First-principles data

Formula  Symmetry  System  Method  Remark  Result
rhombohedral GeSi11C2  R3m  under biaxial strain of -2.4% in the (0001) plane  PET-OMat-S (machine-learned potential)  -  E_strain 11.74 meV per atom; direction-averaged in-plane stress σip (positive for tension) -4.578 GPa
orthorhombic Ru2Si  Pnma  (100)-plane biaxial strain: +2%, cell clamped out of plane  PET-OMat-S (machine-learned potential)  -  E_strain 18.70 meV per atom; direction-averaged in-plane stress σip (positive for tension) 10.81 GPa
In3GaO6  R3  -1% biaxial strain in the (0001) plane  DFT-r2SCAN  -  E_strain 2.964 meV per atom; direction-averaged in-plane stress σip (positive for tension) -3.776 GPa
orthorhombic SiGe  Pmma  (010)-plane biaxial strain: -3%, cell clamped out of plane  AM05  -  E_strain 25.81 meV per atom; direction-averaged in-plane stress σip (positive for tension) -6.754 GPa
tetragonal Li2VSe2  P-4m2  [001], [100] shear strain component = +2.25%  SevenNet-l3i5 (machine-learned potential)  -  E_strain 0.424 meV per atom; shear stress 0.288 GPa
wurtzite AlSb  P63mc  -2.4% biaxial strain in the (11-20) plane  DFT-PBEsol  -  E_strain 11.42 meV per atom; direction-averaged in-plane stress σip (positive for tension) -2.586 GPa
BiSc2InN4  P4/mmm  -2% biaxial strain in the (001) plane  PET-OMat-S (machine-learned potential)  -  E_strain 11.22 meV per atom; direction-averaged in-plane stress σip (positive for tension) -6.973 GPa
Mg2AsBr  R-3m  +0.5% biaxial strain in the (10-10) plane  DFT (LDA)  doubtful  E_strain 0.407 meV per atom; direction-averaged in-plane stress σip (positive for tension) 0.523 GPa